crystal & space group & case & functional & remark & result \\
\hline
4H-SiC & - & carbon-scandium pair (C_i–Sc_Si), Si_k site, net magnetic moment 0 μB when the charge is +1 and 1 μB when it is 0 & HISS & a lower electronic state was found; from an extrapolated curve; such barriers missed their lab check, and real ones can be far lower & classical e⁻ capture barrier (CCD curve crossing, q_initial = +1) 0.46 eV \\
hexagonal La2O3 & P-3m1 & substitutional fluorine on the oxygen site (F_O), O sublattice position coordinated by 6 La atoms, mean separation 2.73 Å, total spin magnetization 1 μB (charge state 0), 0 μB (charge state -1), metastable state of the -1 defect & HISS & such barriers missed their lab check, and real ones can be far lower & classical e⁻ capture barrier (CCD curve crossing, q_initial = 0) 0.09 eV \\
β-Ga2O3 & C2/m & vacancy-calcium pair (V_O–Ca_Ga), mean bond lengths 2.00 Å to the 6 O neighbours of the Ga site and 1.87 Å to the 3 Ga neighbours of the O site, net magnetization 1 μB at charge 0 and 0 μB at charge -1, metastable configuration of charge 0 & r2SCAN & one charge is never the lowest (negative U); the host also self-traps holes; from an extrapolated curve; such barriers missed their lab check, and real ones can be far lower & ΔE_b for hole capture, q = -1 (classical, from potential energy curves along the configuration coordinate) 0.02 eV \\
bixbyite In2O3 & Ia-3 & substitutional rhenium on the indium site (Re_In), In site surrounded by 6 O atoms averaging 2.19 Å away, m_tot(q = +4) = 0 μB, m_tot(q = +3) = 1 μB & HISS & such barriers missed their lab check, and real ones can be far lower & classical e⁻ capture barrier (CCD curve crossing, q_initial = +4) 0.85 eV; Marcus-theory energy barrier to electron capture, initial charge +4 0.85 eV \\
β-Si3N4 & P6_3/m & magnesium-hafnium pair (Mg_Si–Hf_Si), μ_tot(q = +1) = 1 μB, μ_tot(q = 0) = 0 μB, q = 0 in a metastable atomic configuration & HSE06 & from an extrapolated curve; such barriers missed their lab check, and real ones can be far lower & ΔE_b for hole capture, q = 0 (classical, from potential energy curves along the configuration coordinate) 0.08 eV; activation barrier for capture of a hole at charge 0, Marcus model 0.10 eV \\
m-ZrO2 & - & substitutional iridium on the zirconium site (Ir_Zr), spin state with total moment 3 μB for defect charge +2 and 2 μB for defect charge +1 & HSE06 & the spin is unsure; the carrier changes its orbital on the way; the host also self-traps holes; such barriers missed their lab check, and real ones can be far lower & ΔE_b for hole capture, q = +1 (classical, from potential energy curves along the configuration coordinate) 0.03 eV; activation barrier for capture of a hole at charge +1, Marcus model 0.02 eV \\
wurtzite GaN & P6_3mc & vacancy-magnesium pair (V_Ga–Mg_Ga), spin state with total moment 2 μB for defect charge -2 and 1 μB for defect charge -3 & r2SCAN & the pair isn't bound at some charges; from an extrapolated curve; such barriers missed their lab check, and real ones can be far lower & classical e⁻ capture barrier (CCD curve crossing, q_initial = -2) 0.02 eV; ΔE_b for hole capture, q = -3 (classical, from potential energy curves along the configuration coordinate) 2.03 eV \\
diamond cubic Si & Fd-3m & Ge on Si's site next to interstitial N, net spin 0 μB at charge +1 and 1 μB at charge 0 & DD-r2SCAN & such barriers missed their lab check, and real ones can be far lower & ΔE_b for hole capture, q = 0 (classical, from potential energy curves along the configuration coordinate) 0.36 eV; activation barrier for capture of a hole at charge 0, Marcus model 0.15 eV \\
wurtzite AlN & P6_3mc & substitutional platinum on the aluminum site (Pt_Al), spin state with total moment 1 μB for defect charge -2 and 0 μB for defect charge -3 & r2SCAN & such barriers missed their lab check, and real ones can be far lower & classical e⁻ capture barrier (CCD curve crossing, q_initial = -2) 0.03 eV; Marcus-theory energy barrier to electron capture, initial charge -2 0.02 eV; activation barrier for capture of a hole at charge -3, Marcus model 2.19 eV \\
alpha-Al2O3 & - & substitutional cobalt on the aluminum site (Co_Al), spin state with total moment 1 μB for defect charge +1 and 0 μB for defect charge 0 & DD-r2SCAN & a lower electronic state was found; such barriers missed their lab check, and real ones can be far lower & ΔE_b for hole capture, q = 0 (classical, from potential energy curves along the configuration coordinate) 0.22 eV; activation barrier for capture of a hole at charge 0, Marcus model 0.19 eV \\
monoclinic HfO2 & - & vacancy-calcium pair (V_O–Ca_Hf), O site surrounded by 3 Hf atoms averaging 2.08 Å away, m_tot(q = +1) = 1 μB, m_tot(q = 0) = 0 μB & HSE06 & one charge is never the lowest (negative U); the host also self-traps holes; from an extrapolated curve; such barriers missed their lab check, and real ones can be far lower & ΔE_b for hole capture, q = 0 (classical, from potential energy curves along the configuration coordinate) 0.07 eV; activation barrier for capture of a hole at charge 0, Marcus model 0.08 eV \\
rutile SnO2 & P42/mnm & Mn on Sn's site, net spin 3 μB at charge 0 and 4 μB at charge -1 & DD-r2SCAN & from an extrapolated curve; such barriers missed their lab check, and real ones can be far lower & classical e⁻ capture barrier (CCD curve crossing, q_initial = 0) 0.00 eV \\
cubic GaAs & - & substitutional silver on the gallium site (Ag_Ga), spin state with total moment 2 μB for defect charge 0 and 1 μB for defect charge -1 & DD-r2SCAN & the carrier changes its orbital on the way; from an extrapolated curve; such barriers missed their lab check, and real ones can be far lower & classical e⁻ capture barrier (CCD curve crossing, q_initial = 0) 2.19 eV; ΔE_b for hole capture, q = -1 (classical, from potential energy curves along the configuration coordinate) 0.28 eV \\
HfZrO4 & Pc & vacancy of O next to interstitial H, on the O site with 1 Hf + 2 Zr neighbours at a mean 2.11 Å, net spin 0 μB at charge -1 and 1 μB at charge -2, in a metastable form at charge -1 & HSE06 & such barriers missed their lab check, and real ones can be far lower & classical e⁻ capture barrier (CCD curve crossing, q_initial = -1) 0.03 eV; Marcus-theory energy barrier to electron capture, initial charge -1 0.03 eV \\
anatase (TiO2) & - & substitutional cobalt on the titanium site (Co_Ti), μ_tot(q = +2) = 3 μB, μ_tot(q = +1) = 2 μB, q = +2 in a metastable atomic configuration & HSE06 & the same atoms are lower as another defect; the host also self-traps holes; from an extrapolated curve; such barriers missed their lab check, and real ones can be far lower & ΔE_b for hole capture, q = +1 (classical, from potential energy curves along the configuration coordinate) 0.04 eV; activation barrier for capture of a hole at charge +1, Marcus model 0.04 eV \\
wurtzite ZnO & - & substitutional gold on the zinc site (Au_Zn), spin state with total moment 1 μB for defect charge 0 and 0 μB for defect charge -1 & DD-r2SCAN & from an extrapolated curve; such barriers missed their lab check, and real ones can be far lower & ΔE_b for hole capture, q = -1 (classical, from potential energy curves along the configuration coordinate) 0.63 eV \\